Q: What does DFT (PBEsol) give for HfPdCuSi2 (I-4m2, #119)?
A: The K0 is 174 GPa.

Q: What does DFT (PBEsol) give for Cu2InAlTe4 (I-4, #82)?
A: The K0 is 54 GPa.

Q: What does DFT (PBEsol) give for Cu2SiO3 (Cmc21, #36) (remark: doubtful: it relaxed to a cell whose proportions differ from the given one's by over 8%)?
A: The K0 is 66 GPa.

Task: estimate the MACE-MPA-0 (machine-learned potential) result for ScCuIn (P-62m, #189).
Answer: K0 87 GPa

Task: estimate the DFT (PBEsol) result for NbV2Mo (P4/mmm).
Answer: K0 209 GPa

Q: What does SevenNet-l3i5 (machine-learned potential) give for La2Cu2Ga (P4/mbm, #127)?
A: The K0 is 51 GPa.

Task: estimate the PET-OMat-S (machine-learned potential) result for Zr12PdIn3 (P4/mmm, #123).
Answer: K0 92 GPa

Task: estimate the PET-OMat-S+D3(BJ) (machine-learned potential) result for In3GaSe3S (Pmc21, #26).
Answer: K0 28 GPa

Task: estimate the HSE06 hybrid DFT result for SrPo (Fm-3m, #225).
Answer: K0 31 GPa

Q: What does DFT (PBEsol) give for Rh5In6 (Immm)?
A: The K0 is 150 GPa.

Task: estimate the r2SCAN meta-GGA result for MgNi5Te6 (P-31m, #162).
Answer: K0 88 GPa

Task: estimate the DFT (PBEsol) result for Hf2GaC (R-3m, #166).
Answer: K0 147 GPa

Q: What does MACE-MPA-0 (machine-learned potential) give for SrAg2SeTe (P3m1, #156)?
A: The K0 is 41 GPa.

Task: estimate the r2SCAN meta-GGA result for Be2Ge2PSb2As (P1, #1).
Answer: K0 70 GPa

Q: What does DFT (PBEsol) give for La8P4S3 (C2/m, #12)?
A: The K0 is 73 GPa.

Task: estimate the PET-OMat-S (machine-learned potential) result for Ca3Ag3As2Sb (P-62m).
Answer: K0 55 GPa

Task: estimate the MACE-MPA-0+D3(BJ) (machine-learned potential) result for CsZnAgS2 (Cmme).
Answer: K0 25 GPa

Q: What does DFT (PBEsol) give for SrAgGa6 (P4/mmm, #123)?
A: The K0 is 63 GPa.

Task: estimate the DFT (PBEsol) result for delta-YH2.
Answer: K0 87 GPa
When YH2 (Fm-3m) is measured, the bulk modulus is 86.4 GPa.

Task: estimate the DFT (PBEsol) result for KFeAgF6 (C2).
Answer: K0 25 GPa

Task: estimate the MACE-MPA-0+D3(BJ) (machine-learned potential) result for Ca2LaInSe4 (P2/m, #10).
Answer: K0 40 GPa

Task: estimate the MACE-MPA-0 (machine-learned potential) result for Co3CuSn6 (P3m1, #156).
Answer: K0 92 GPa

Q: What does PET-OMat-S (machine-learned potential) give for Fe2InGa3Se8 (C2, #5)?
A: The K0 is 34 GPa.

Q: What does DFT (PBEsol) give for In3GaAl2N6 (C2, #5)?
A: The K0 is 163 GPa.